At the PBE level, Lu$_2$V$_3$Ge$_4$ [P2$_1$/c] shows a volume of 17 Å³ per atom.